DFT results

With r2SCANh, we obtain for tetragonal Ag2TlPS4 (I-42m, no. 121) a calculated bandgap energy of 2.54 eV.